Calculated properties

Crystal	Symmetry	Theory	ρph(300 K) in the ab plane [micro-ohm cm]	300 K lattice-scattering resistivity along c [micro-ohm cm]	Dimensionless electron–phonon coupling λel-ph	Average distance an electron travels between collisions at 300 K [nm]
trigonal Mo₃TiC₂Sn₂	P3m1	r2SCAN	31.34	68.60	0.596	4.098
hexagonal CdZrAg	P6₃/mmc	r2SCAN	100.5	14.90	0.497	4.891